Simulation summary

Formula	Symmetry	System	Method	Density of states within about 0.4 eV of the Fermi energy [states/eV per atom]
Zr2S	P63/mmc	neutral Kr interstitial, 24-atom cell	r2SCAN+SOC	0.542